YCuTe2 (space group C2/m) by PET-OMAD-S (machine-learned potential) -> polycrystalline shear modulus in the Voigt-Reuss-Hill approximation 20.46 GPa, Young's modulus E in the Hill approximation 53.02 GPa, ν_VRH 0.296, polycrystalline longitudinal sound velocity 3.325 km s⁻¹, transverse elastic wave velocity in the polycrystal 1.790 km s⁻¹, θ_D^el 199.6 K
Mg2PSb3 (space group Cmc21) by r2SCAN -> E_form -0.09 eV/atom
Al8C2S7O (space group Cm), biaxially strained by -0.75% in the (010) plane by DD-RSH-CAM -> calculated energy gap 3.55 eV
NbWMo2Se8 (space group Imm2) by vdW-DF-cx -> mean density of states in a window of roughly ±0.4 eV centred on E_F 0.284 states/eV per atom